DFT results

With DFT (PBE), we obtain for orthorhombic Ge4Hf3Si4V (C222, no. 21) a theoretical band-gap energy of 0.0 eV.
With DFT (PBEsol), we obtain for neutral H in an interstitial position in cubic indium metal (In) (Fm-3m, no. 225) (27-atom host supercell, chemical potentials taken from the elemental phases) (remark: doubtful: it includes the strain energy of another functional's geometry) an energy of formation of 0.5 eV.